Sc/P co-substituted Pca2₁ Hf₀.₅Zr₀.₅O₂ (Sc on 3.12% of cation sites, P on 3.12% of cation sites), cell relaxed to zero stress, single Hf₁₅Zr₁₅ScPO₆₄ SQS, all units switched together through Pbcm, oxygen penetrating the cation planes by GGA-PBEsol (remark: the same calculation in r2SCAN+rVV10 missed its lab check; real films switch at far lower fields) => intrinsic coercive field from the path's steepest slope (forward) 32.9 MV/cm, intrinsic coercive field from the path's steepest slope (backward) 33.8 MV/cm
polar orthorhombic (Pca21) ZrO₂ with La on 3.12% of the cation sites and H on 1.56% of the anion sites, cell relaxed to zero stress, single Zr₃₁LaO₆₃H SQS, all units switched together through Pbcm, oxygen penetrating the cation planes by r²SCAN+rVV10 (remark: this method missed its lab check; real films switch at far lower fields) => intrinsic coercive field from the path's steepest slope (forward) 13.5 MV/cm, intrinsic coercive field from the path's steepest slope (backward) 13.6 MV/cm
wurtzite AlN with Mg on 16.7% of the cation sites and Si on 16.7% of the cation sites, (0001) film at +3% biaxial strain, one quasi-random Al32Mg8Si8N48 cell, uniform polarization reversal through the layered hexagonal structure by GGA-PBEsol (remark: the same calculation in r2SCAN+rVV10 missed its lab check; real films switch at far lower fields) => intrinsic coercive field from the path's steepest slope (forward) 22.6 MV/cm, intrinsic coercive field from the path's steepest slope (backward) 22.7 MV/cm
polar orthorhombic (Pca21) ZrO2 with N on 3.12% of the anion sites and compensating vacancies on 1.56% of the O sites, (001) film at 0% biaxial strain, Zr32O61N2 cell, uniform polarization reversal through the tetragonal structure by r²SCAN (remark: the same calculation in r2SCAN+rVV10 missed its lab check; real films switch at far lower fields) => intrinsic coercive field from the path's steepest slope (forward) 9.0 MV/cm, intrinsic coercive field from the path's steepest slope (backward) 6.6 MV/cm
polar orthorhombic HfO₂ (space group 29) with a cation-site Ce fraction of 12.5%, biaxially strained (0%) (001) film, single Hf₂₈Ce₄O₆₄ SQS, coherent polarization reversal by exchange of the polar and nonpolar spacer layers by r²SCAN+rVV10 (remark: this method missed its lab check; real films switch at far lower fields) => intrinsic coercive field from the path's steepest slope (forward) 14.3 MV/cm, intrinsic coercive field from the path's steepest slope (backward) 13.1 MV/cm
wurtzite GaN co-doped with Be (16.7% of cation sites) and Hf (16.7% of cation sites), unstressed, one Ga₃₂Be₈Hf₈N₄₈ SQS, uniform polarity inversion across the flat-layer hexagonal state by LDA (remark: the same calculation in r2SCAN+rVV10 missed its lab check; real films switch at far lower fields) => intrinsic coercive field from the path's steepest slope (forward) 25.4 MV/cm, intrinsic coercive field from the path's steepest slope (backward) 24.8 MV/cm
wurtzite AlN co-doped with Mg (12.5% of cation sites) and W (4.17% of cation sites), unstressed, one Al₄₀Mg₆W₂N₄₈ SQS, uniform polarity inversion across the flat-layer hexagonal state by GGA-PBEsol (remark: the same calculation in r2SCAN+rVV10 missed its lab check; real films switch at far lower fields) => intrinsic coercive field from the path's steepest slope (forward) 16.7 MV/cm, intrinsic coercive field from the path's steepest slope (backward) 17.3 MV/cm
wurtzite AlN co-doped with Ca (16.7% of cation sites) and Sn (16.7% of cation sites), unstressed, one Al₃₂Ca₈Sn₈N₄₈ SQS, uniform polarity inversion across the flat-layer hexagonal state by LDA (remark: the same calculation in r2SCAN+rVV10 missed its lab check; real films switch at far lower fields) => intrinsic coercive field from the path's steepest slope (forward) 25.9 MV/cm, intrinsic coercive field from the path's steepest slope (backward) 23.7 MV/cm
polar orthorhombic Hf₀.₅Zr₀.₅O₂ (space group 29) with a cation-site Sn fraction of 6.25%, (001) film, -2% biaxial strain, Hf₁₅Zr₁₅Sn₂O₆₄ SQS cell, homogeneous polarization switching via the tetragonal phase by GGA-PBEsol (remark: the same calculation in r2SCAN+rVV10 missed its lab check; real films switch at far lower fields) => intrinsic coercive field from the path's steepest slope (forward) 14.3 MV/cm, intrinsic coercive field from the path's steepest slope (backward) 15.0 MV/cm
polar orthorhombic (Pca21) HfO2 with Mg on 6.25% of the cation sites and W on 6.25% of the cation sites, stress-free, one quasi-random Hf28Mg2W2O64 cell, uniform polarization reversal with oxygen crossing the cation planes, through Pbcm by r²SCAN+rVV10 (remark: this method missed its lab check; real films switch at far lower fields) => intrinsic coercive field from the path's steepest slope (forward) 17.3 MV/cm, intrinsic coercive field from the path's steepest slope (backward) 16.5 MV/cm
Mg/Ta co-substituted Pca2₁ HfO₂ (Mg on 3.12% of cation sites, Ta on 6.25% of cation sites), zero stress, single Hf₂₉Ta₂MgO₆₄ SQS, homogeneous polarization switching via the tetragonal phase by LDA (remark: the same calculation in r2SCAN+rVV10 missed its lab check; real films switch at far lower fields) => intrinsic coercive field from the path's steepest slope (forward) 17.1 MV/cm, intrinsic coercive field from the path's steepest slope (backward) 18.2 MV/cm
Pca2₁ Hf₀.₅Zr₀.₅O₂ with 3.12% Sr on cation sites, compensated by vacancies on 1.56% of O sites, (001) film, -2% biaxial strain, Zr₁₆Hf₁₅SrO₆₃ SQS cell, homogeneous polarization switching via the tetragonal phase by r²SCAN (remark: the same calculation in r2SCAN+rVV10 missed its lab check; real films switch at far lower fields) => intrinsic coercive field from the path's steepest slope (forward) 11.1 MV/cm, intrinsic coercive field from the path's steepest slope (backward) 6.8 MV/cm
polar orthorhombic (Pca21) ZrO2 with Sr on 6.25% of the cation sites and compensating vacancies on 3.12% of the O sites, (001) film at +2% biaxial strain, one quasi-random Zr30Sr2O62 cell, uniform polarization reversal with oxygen crossing the cation planes, through Pbcm by GGA-PBEsol (remark: the same calculation in r2SCAN+rVV10 missed its lab check; real films switch at far lower fields) => intrinsic coercive field from the path's steepest slope (forward) 15.0 MV/cm, intrinsic coercive field from the path's steepest slope (backward) 15.1 MV/cm
Ca/Ta co-substituted Pca2₁ Hf₀.₅Zr₀.₅O₂ (Ca on 3.12% of cation sites, Ta on 6.25% of cation sites), no applied stress, Zr₁₅Hf₁₄Ta₂CaO₆₄ quasirandom supercell (one configuration), homogeneous reversal via polar-spacer layer interchange by GGA-PBEsol (remark: the same calculation in r2SCAN+rVV10 missed its lab check; another path to the same state is lower; real films switch at far lower fields) => intrinsic coercive field from the path's steepest slope (forward) 14.8 MV/cm, intrinsic coercive field from the path's steepest slope (backward) 13.7 MV/cm
wurtzite GaN with Sr on 4.17% of the cation sites and Sn on 4.17% of the cation sites, stress-free, one quasi-random Ga44Sr2Sn2N48 cell, uniform polarization reversal through the layered hexagonal structure by LDA (remark: the same calculation in r2SCAN+rVV10 missed its lab check; real films switch at far lower fields) => intrinsic coercive field from the path's steepest slope (forward) 39.4 MV/cm, intrinsic coercive field from the path's steepest slope (backward) 38.9 MV/cm
polar orthorhombic (Pca21) ZrO2, (101) film at +2% biaxial strain, uniform polarization reversal with oxygen crossing the cation planes, through Pbcm by r²SCAN (remark: the same calculation in r2SCAN+rVV10 missed its lab check; real films switch at far lower fields) => intrinsic coercive field from the path's steepest slope (forward) 16.5 MV/cm, intrinsic coercive field from the path's steepest slope (backward) 16.5 MV/cm
Pca2₁ ZrO₂ with 6.25% Lu on cation sites, compensated by vacancies on 1.56% of O sites, (001) layer under equibiaxial strain of +2%, one Zr₃₀Lu₂O₆₃ special quasi-random cell, domain-wall-free switching through Pbcm with oxygen displaced across the cation layers by GGA-PBEsol (remark: the same calculation in r2SCAN+rVV10 missed its lab check; real films switch at far lower fields) => intrinsic coercive field from the path's steepest slope (forward) 15.2 MV/cm, intrinsic coercive field from the path's steepest slope (backward) 14.7 MV/cm
polar orthorhombic (Pca21) HfO2 with Ba on 3.12% of the cation sites and Ta on 6.25% of the cation sites, stress-free, one quasi-random Hf29Ta2BaO64 cell, uniform polarization reversal with the polar and spacer layers swapping roles by r²SCAN+rVV10 (remark: this method missed its lab check; real films switch at far lower fields) => intrinsic coercive field from the path's steepest slope (forward) 14.1 MV/cm, intrinsic coercive field from the path's steepest slope (backward) 11.8 MV/cm
polar orthorhombic ZrO₂ (space group 29) with a cation-site Sn fraction of 6.25%, (001) film, 0% biaxial strain, Zr₃₀Sn₂O₆₄ SQS cell, homogeneous polarization switching via the tetragonal phase by LDA (remark: the same calculation in r2SCAN+rVV10 missed its lab check; real films switch at far lower fields) => intrinsic coercive field from the path's steepest slope (forward) 9.5 MV/cm, intrinsic coercive field from the path's steepest slope (backward) 10.4 MV/cm
polar orthorhombic (Pca21) HfO2 with Li on 6.25% of the cation sites and compensating vacancies on 4.69% of the O sites, stress-free, one quasi-random Hf30Li2O61 cell, uniform polarization reversal through the tetragonal structure by r²SCAN+rVV10 (remark: this method missed its lab check; the tetragonal structure is distorted; real films switch at far lower fields) => intrinsic coercive field from the path's steepest slope (forward) 9.1 MV/cm, intrinsic coercive field from the path's steepest slope (backward) 11.8 MV/cm
wurtzite-structure ZnS with 33.3% of its cation sites occupied by Cd, unstressed, one Zn₃₂Cd₁₆S₄₈ SQS, uniform polarity inversion across the flat-layer hexagonal state by r²SCAN+rVV10 (remark: this method missed its lab check; real films switch at far lower fields) => intrinsic coercive field from the path's steepest slope (forward) 32.7 MV/cm, intrinsic coercive field from the path's steepest slope (backward) 32.9 MV/cm
polar o-phase HfO₂ (Pca21, No. 29) with anion-site fractions of 1.56% N and 1.56% F, Hf₃₂O₆₂NF cell at zero stress, coherent polarization reversal along the Pbcm pathway, O ions moving across the cation planes by LDA (remark: the same calculation in r2SCAN+rVV10 missed its lab check; real films switch at far lower fields) => intrinsic coercive field from the path's steepest slope (forward) 20.9 MV/cm, intrinsic coercive field from the path's steepest slope (backward) 21.5 MV/cm
Al–Ti co-doped polar o-phase Hf₀.₅Zr₀.₅O₂ (Pca2_1) with Al on 6.25% and Ti on 3.12% of cation sites, compensated by vacancies on 1.56% of O sites, no applied stress, Zr₁₅Hf₁₄Al₂TiO₆₃ quasirandom supercell (one configuration), homogeneous reversal via polar-spacer layer interchange by GGA-PBEsol (remark: the same calculation in r2SCAN+rVV10 missed its lab check; real films switch at far lower fields) => intrinsic coercive field from the path's steepest slope (forward) 7.7 MV/cm, intrinsic coercive field from the path's steepest slope (backward) 6.2 MV/cm
wurtzite GaN co-doped with Li (12.5% of cation sites) and Si (25% of cation sites), unstressed, one Ga₃₀Si₁₂Li₆N₄₈ SQS, uniform polarity inversion across the flat-layer hexagonal state by r²SCAN+rVV10 (remark: this method missed its lab check; real films switch at far lower fields) => intrinsic coercive field from the path's steepest slope (forward) 45.0 MV/cm, intrinsic coercive field from the path's steepest slope (backward) 51.2 MV/cm
polar orthorhombic (Pca21) ZrO2 with uncompensated vacancies on 3.12% of the O sites, (111) film at +2% biaxial strain, Zr32O62 cell, uniform polarization reversal through the tetragonal structure by r²SCAN (remark: the same calculation in r2SCAN+rVV10 missed its lab check; real films switch at far lower fields) => intrinsic coercive field from the path's steepest slope (forward) 8.6 MV/cm, intrinsic coercive field from the path's steepest slope (backward) 7.7 MV/cm
polar orthorhombic (Pca21) Hf₀.₅Zr₀.₅O₂ with Al on 6.25% of the cation sites and Cl on 3.12% of the anion sites, no applied stress, Hf₁₅Zr₁₅Al₂O₆₂Cl₂ quasirandom supercell (one configuration), homogeneous reversal via polar-spacer layer interchange by r²SCAN+rVV10 (remark: this method missed its lab check; real films switch at far lower fields) => intrinsic coercive field from the path's steepest slope (forward) 9.7 MV/cm, intrinsic coercive field from the path's steepest slope (backward) 2.0 MV/cm
polar orthorhombic Hf₀.₅Zr₀.₅O₂ (space group Pca2₁), (011) layer under equibiaxial strain of +3%, one Hf₁₆Zr₁₆O₆₄ special quasi-random cell, domain-wall-free switching through Pbcm with oxygen displaced across the cation layers by r²SCAN (remark: the same calculation in r2SCAN+rVV10 missed its lab check; real films switch at far lower fields) => intrinsic coercive field from the path's steepest slope (forward) 14.6 MV/cm, intrinsic coercive field from the path's steepest slope (backward) 15.0 MV/cm
Pca2₁ HfO₂ with 6.25% Ba on cation sites, compensated by vacancies on 3.12% of O sites, (111) layer under equibiaxial strain of 0%, one Hf₃₀Ba₂O₆₂ special quasi-random cell, domain-wall-free switching through Pbcm with oxygen displaced across the cation layers by r²SCAN+rVV10 (remark: this method missed its lab check; real films switch at far lower fields) => intrinsic coercive field from the path's steepest slope (forward) 19.8 MV/cm, intrinsic coercive field from the path's steepest slope (backward) 17.4 MV/cm
La/Mo co-substituted Pca2₁ ZrO₂ (La on 6.25% of cation sites, Mo on 3.12% of cation sites), zero stress, single Zr₂₉La₂MoO₆₄ SQS, homogeneous polarization switching via the tetragonal phase by LDA (remark: the same calculation in r2SCAN+rVV10 missed its lab check; real films switch at far lower fields) => intrinsic coercive field from the path's steepest slope (forward) 13.8 MV/cm, intrinsic coercive field from the path's steepest slope (backward) 12.5 MV/cm
wurtzite GaN co-doped with Sr (4.17% of cation sites) and Ge (4.17% of cation sites), unstressed, one Ga₄₄Sr₂Ge₂N₄₈ SQS, uniform polarity inversion across the flat-layer hexagonal state by r²SCAN+rVV10 (remark: this method missed its lab check; real films switch at far lower fields) => intrinsic coercive field from the path's steepest slope (forward) 42.5 MV/cm, intrinsic coercive field from the path's steepest slope (backward) 43.0 MV/cm
Y/Ta co-substituted Pca2₁ Hf₀.₅Zr₀.₅O₂ (Y on 6.25% of cation sites, Ta on 6.25% of cation sites), (001) layer under equibiaxial strain of 0%, one Hf₁₄Zr₁₄Y₂Ta₂O₆₄ special quasi-random cell, domain-wall-free switching through Pbcm with oxygen displaced across the cation layers by r²SCAN (remark: the same calculation in r2SCAN+rVV10 missed its lab check; real films switch at far lower fields) => intrinsic coercive field from the path's steepest slope (forward) 16.8 MV/cm, intrinsic coercive field from the path's steepest slope (backward) 16.9 MV/cm
wurtzite AlN co-doped with Ca (16.7% of cation sites) and Zr (16.7% of cation sites), (0001) layer under equibiaxial strain of -2%, one Al₃₂Ca₈Zr₈N₄₈ special quasi-random cell, domain-wall-free polarity inversion through the h-BN-like layered structure by GGA-PBEsol (remark: the same calculation in r2SCAN+rVV10 missed its lab check; real films switch at far lower fields) => intrinsic coercive field from the path's steepest slope (forward) 32.8 MV/cm, intrinsic coercive field from the path's steepest slope (backward) 33.4 MV/cm